DD-r²SCAN gives C on O's site next to La on Hf's site in monoclinic HfO2 [P21/c] (on the O site with 3 Hf neighbours at a mean 2.08 Å, net spin 2 μB at charge +1 and 1 μB at charge 0, in a metastable form at charge 0) (remark: it has rearranged away from the named sites; one charge is never the lowest (negative U); the host also self-traps holes; such barriers missed their lab check, and real ones can be far lower) a classical barrier for hole capture at charge state 0 (configuration-coordinate diagram) of 1.11 eV and a Marcus-theory energy barrier to hole capture, initial charge 0 of 1.17 eV.